Simulation summary

- triclinic As4 Ga7 N1 P2 (P1), neutral Ga vacancy (V_Ga) (site 5 of 7), 28-site supercell: DFT-HSE06 calculated widest gap in the density of states around EF 0.464 eV, calculated occupied-unoccupied gap 0.000 eV
- monoclinic Cd1 Pb1 S3 Se1 Sn2 (Cm): DFT-PBEsol (remark: doubtful: the gap is so narrow that the bands may be inverted) hole eff. mass (directional harmonic avg.) 0.202 m_0
- triclinic Br1 Cl1 Co2 Se2 (P-1): DFT (LDA) electron effective mass m* 0.52 m_0
- tetragonal Co2 Cu1 Mo1 (I4/mmm): HSE03 θD from elastic constants 480.4 K